First-principles data

Calculations on rhombohedral Mg2TiSiO6 (R3, rhombohedral) with GGA-PBEsol yield a bulk modulus B0 of 206 GPa.

With SevenNet-l3i5 (machine-learned potential), we obtain for Mg2CdZnO4 (P3m1) a bulk modulus B0 of 109 GPa.

Calculations on triclinic SnGe4CSi14 (P1, triclinic) with MACE-MPA-0 (machine-learned potential) yield a bulk modulus B0 of 69 GPa.

Calculations on orthorhombic palladium nickel silicide (PdNiSi2) (Pmn2_1, orthorhombic) with MACE-MPA-0 (machine-learned potential) yield a bulk modulus B0 of 159 GPa.

Calculations on hexagonal zirconium copper palladium silicide (Zr3CuPd3Si2) (P-62m, hexagonal) with SevenNet-l3i5 (machine-learned potential) yield a bulk modulus B0 of 149 GPa.

Calculations on cubic ordered Ba0.25Sr0.75F2 (Pm-3m, cubic) with GGA-PBEsol yield a bulk modulus B0 of 70 GPa.

With PET-OMAD-S (machine-learned potential), we obtain for triclinic cadmium mercury zinc telluride (CdHg7Zn2Te10) (P1, triclinic) a bulk modulus B0 of 42 GPa.

Calculations on monoclinic PdSeS (P2_1/c, monoclinic) with GGA-PBEsol yield a bulk modulus B0 of 40 GPa.

With MACE-MPA-0 (machine-learned potential), we obtain for rhombohedral iron scandium indium sulfide (Fe2ScIn3S8) (R-3m, rhombohedral) a bulk modulus B0 of 75 GPa.

Calculations on RhIrO4 (Cmmm) with MACE-MPA-0 (machine-learned potential) yield a bulk modulus B0 of 219 GPa.

Calculations on rhombohedral MgHgSeTe (R3m, rhombohedral) with GGA-PBEsol yield a bulk modulus B0 of 42 GPa.

Calculations on aluminum with GGA-PBEsol yield a bulk modulus B0 of 82 GPa. When Al (Fm-3m) is measured, the bulk modulus is 76 GPa (fcc).

With PET-MAD-S 1.6 (machine-learned potential), we obtain for tetragonal rubidium palladium silver fluoride (Rb2PdAgF6) (I4/mmm, tetragonal) a bulk modulus B0 of 62 GPa.

Calculations on rhombohedral ordered Hf0.2Zr0.8N (R-3m, rhombohedral) with PET-MAD-S 1.6 (machine-learned potential) yield a bulk modulus B0 of 210 GPa.

With MACE-MPA-0 (machine-learned potential), we obtain for trigonal Ga3AlN2P2 (P3m1, trigonal) a bulk modulus B0 of 96 GPa.

Calculations on rhombohedral magnesium tin arsenide (Mg2Sn2As3) (R3m, rhombohedral) with PET-OMAD-S (machine-learned potential) yield a bulk modulus B0 of 45 GPa.